Computed values

transition state of the gas-phase oxidative addition Ru(PhEt) + H2O → RuH(PhEt)(OH), singlet path; PhEt: ethylbenzene
functional: ωB97X-D3(BJ)
abs(ν_imag): 1154 cm-1
Hirshfeld group charge Q of the atoms originating from the first reactant: 0.14 e

transition state of the gas-phase reaction Hf(CH3O)(MeCp)2(CH3) + cyclo[CH2SiH2CH2SiH2] → Hf(CH2SiH2CH2SiH2CH3)(CH3O)(MeCp)2, singlet path; second reactant: a molecular model of a carbosilane ring of two Si; surface modeled: a low-k organosilicate
functional: ωB97X-D3(BJ)
remark: another of the model's groups binds in the highest saddle, which may lie too low
abs(ν_imag): 180 cm-1
length of the additional Hf-H bond between the two reactants: 2.30 Å
Hf-H MBO (additional reactant–reactant bond): 0.17
length of the additional Hf-Si bond between the two reactants: 3.08 Å
Hf-Si MBO (additional reactant–reactant bond): 0.19
Hirshfeld group charge Q of the atoms originating from the first reactant: 0.20 e